Calculated properties

LDA predicts that orthorhombic Al3Ga5As8 in Amm2, No. 38 (remark: doubtful: it includes the strain energy of another functional's geometry) has a formation energy of -0.37 eV per atom.

PBEsol gives trigonal Ga2Sc4CN in P-3m1, No. 164 a lowest optical phonon at the zone centre (negative if imaginary) of 73.81 cm⁻¹, a resistivity from phonons at 300 K (in the basal plane) of 62.77 μΩ cm, a resistivity from phonons at 300 K (along c) of 1848 μΩ cm, an electron-phonon coupling constant λ of 1.471 and an electrons' mean free path at 300 K of 2.189 nm.

PBEsol predicts that triclinic SnPt4Si3S4 in P1, No. 1 has a hole mass (harmonic mean over directions) of 0.410 m_e, a shear modulus (Hill average) of 79.64 GPa, a Young's modulus (Hill average) of 203.8 GPa, a highest zone-centre vibration of the computed cell of 409.9 cm⁻¹, an energy of mixing from PtSiS and PtSnS in the Pca21 structure of 36.56 meV/atom and a Poisson's ratio (Hill average) of 0.279.

HSE06 predicts that orthorhombic CuNi2Ta in Pmmm, No. 47 has a lowest optical phonon at the zone centre (negative if imaginary) of 104.1 cm⁻¹.

PET-OMat-S (machine-learned potential) gives cubic AlCoVLi in F-43m, No. 216 a lowest optical phonon at the zone centre (negative if imaginary) of 232.8 cm⁻¹.

r2SCAN gives Cu2TiSe3 in C2/m (remark: without LO-TO splitting) a highest zone-center phonon frequency of 319 cm⁻¹.

HSE03 gives rhombohedral GaHf2C in R3m, No. 160 a volume of 16.4 Å³ per atom.

SevenNet-l3i5 (machine-learned potential) predicts that tetragonal Sn2AgMgSr in I-4m2, No. 119 (+1.5% uniaxial deformation along [001]) has a volume of 27.3 Å³ per atom.

PBEsol gives monoclinic Mg3Te2S in Cc, No. 9 (pressure: 1.5 GPa) a calculated smallest direct gap of 2.361 eV.

PBEsol gives trigonal Ca2H3Br in P-3m1, No. 164 a formation energy of -1.04 eV per atom.

r2SCAN predicts that orthorhombic In3RhPd5Gd3 in Imm2, No. 44 has a density of states within about 0.4 eV of the Fermi level of 0.555 states/eV per atom, a spin polarisation near the Fermi level of 2.24 %, a highest zone-centre vibration of the computed cell of 149.3 cm⁻¹, a largest spin moment on one atom of 7.111 μB and an energy of mixing from GdPd2In and GdRh2In in the Fm-3m structure of 11.58 meV/atom.

HSE06 predicts that trigonal CdZnSrF6 in P312, No. 149 ((0001)-plane biaxial strain: +2%) has a calculated smallest direct gap of 6.674 eV, an energy relative to the unstrained cell of 3.323 meV/atom and a mean in-plane stress, positive in tension of 1.716 GPa.

mBEEF gives hexagonal Pt6YB2 in P6/mmm, No. 191 (remark: doubtful: it includes the strain energy of another functional's geometry) a formation energy of -0.79 eV per atom.

r2SCAN predicts that tetragonal Hg4BeSe5 in I-4, No. 82 ((001)-plane biaxial strain: -2%) has an energy relative to the unstrained cell of 3.528 meV/atom and a mean in-plane stress, positive in tension of -1.083 GPa.

optPBE-vdW gives monoclinic BaAuNaSe2 in P2/c, No. 13 a calculated band gap of 2.09 eV.

r2SCAN gives orthorhombic Cd3MgSe2Te2 in Cmm2, No. 35 a transverse speed of sound in a polycrystal of 1.696 km/s and an elastic Debye temperature of 180.1 K.